{"compound": "α-quartz SiO2", "space_group": "P3221, trigonal", "system": "F–C defect pair (F_O–C_O), total magnetization (μB): 1 for q = +2, 0 for q = +1, metastable minimum for q = +1", "method": "HSE06", "remark": "one charge is never the lowest (negative U); the pair isn't bound at some charges; one vibration describes it poorly; such values missed their lab check", "Huang–Rhys factor in charge state +2, starting from the geometry of charge state +1": 45, "effective phonon energy ħΩ in charge state +2, along the +2/+1 configuration coordinate [meV]": 47, "Huang–Rhys factor in charge state +1, starting from the geometry of charge state +2": 55, "effective phonon energy ħΩ in charge state +1, along the +2/+1 configuration coordinate [meV]": 37, "FWHM at 0 K of the luminescence from electron capture by a centre of charge +2 [eV]": 0.57}